BiSF in P3m1, 2D sheet, 3 monolayers / DFT (LDA) / energy of cleavage: 0.54 J m-2
HfW2O8 in P-3m1, sheet, 1 layer / r2SCAN+D3(BJ) / energy of cleavage: 0.54 J m-2
Ge$_{6}$SnTe$_{8}$ in R$\bar{3}$, 2D sheet, layer count 1 / r2SCAN+rVV10 / energy of cleavage: 0.31 J m-2
YbOBr in P4/nmm, sheet, 2 layers / r2SCAN+D3(BJ) / energy of cleavage: 0.32 J m-2
TeP2O6F2 in P-3, sheet, 2 layers / r2SCAN+D3(BJ) / energy of cleavage: 0.20 J m-2
Sb$_{2}$STe$_{2}$ in R$\bar{3}$m, 2D sheet, 2 monolayers / DFT (LDA) / energy of cleavage: 0.28 J m-2
GaNi$_{3}$Te$_{2}$ in P6$_{3}$/mmc, 2D sheet, 4 monolayers / r2SCAN+D3(BJ) / energy of cleavage: 0.56 J m-2
germanium phosphide (GeP) in P$\bar{3}$m1, 2D sheet, 3 monolayers / MACE-MPA-0+D3(BJ) (machine-learned potential) / energy of cleavage: 0.60 J m-2
Pt$_{4}$S$_{3}$Se$_{5}$ in Cm, 2D sheet, layer count 1 / r2SCAN+D3(BJ) / energy of cleavage: 0.44 J m-2
In$_{2}$TeSe in Cm, 2D sheet, 4 monolayers / HSE06+D3 / energy of cleavage: 0.25 J m-2
Sn$_{2}$HfS$_{6}$ in C2/m, 2D sheet, 2 monolayers / rev-vdW-DF2 / energy of cleavage: 0.30 J m-2
TlAuBr$_{4}$ in C2/m, 2D sheet, 4 monolayers / r2SCAN+rVV10 / energy of cleavage: 0.23 J m-2